First-principles data

DD-PBE0 on HSE06 geometries run on bixbyite In2O3 (space group Ia-3), Al on In's site, charge +1, spin 1/2, on the In site with 6 O at a mean 2.19 Å, about C2 symmetry, nucleus: In with 6 O at 2.12 to 2.24 Å, 5.1 Å from the atom with the most spin, mean of 2 alike (remark: the isotropic part lacks core polarization) finished: indium-115 isotropic HFC constant = -8.08 MHz, b(¹¹⁵In) (A∥ = a + 2b) = 0.39 MHz
HSE06 hybrid DFT run on InGaZnO4 (indium gallium zinc oxide) (space group P2/m, no. 10), Ga vacancy (V_Ga), Ga and Zn ordered in rows, charge 0, spin 1/2, about C1 symmetry, nucleus: In with 6 O at 2.12 to 2.34 Å, 2.34 Å from the atom with the most spin (remark: the state is in doubt; the isotropic part lacks core polarization) finished: indium-115 isotropic HFC constant = -39.1 MHz, b(¹¹⁵In) (A∥ = a + 2b) = 8.77 MHz